DFT results

| formula | space group | functional | remark | ΔH<sub>f</sub> [eV per atom] |
|---|---|---|---|---|
| Li<sub>3</sub>Rh<sub>6</sub>SiGe<sub>2</sub> | Immm, #71 | TM | doubtful: the cell isn't fully relaxed | -0.75 |